- NdPS4 (#142): DFT-r2SCAN effective mass of conduction electrons within the a–b plane 2.5 m₀, electron effective mass along [001] 1.7 m₀
- antimonselite (antimony triselenide): r2SCAN+rVV10 electron effective mass along [010] 0.10 m₀, electron effective mass along [001] 0.29 m₀, effective mass of electrons along the crystallographic a axis 0.34 m₀; vs measured: electron mass 2.2 m_e
- C10H10N4O2 (P-1): r2SCAN+rVV10 conduction-band effective mass 20° off the ac-plane normal 6.0 m₀, electron effective mass at 24° from [1−11] 17 m₀, electron effective mass at 9° from [10−1] 22 m₀
- Na4La3CeS8 (#166): r2SCAN+rVV10 effective mass of conduction electrons within the a–b plane 1.2 m₀, electron effective mass along [001] 0.97 m₀